First-principles data

formula & symmetry & system & functional & remark & result \\
\hline
Sc2TeS2 & Immm & (001) surface, ending in half a plane of Te over Sc, from the bulk band edges & HSE06 & - & electron affinity 5.03 eV \\
Ag2InAlO4 & P-3m1 & In_Ag defect & r2SCAN with HSE06 band edges & further charges may be stable & unpaired electrons (charge +2) 0.00; unpaired electrons (charge +1) 1; unpaired electrons (charge 0) 0.00 \\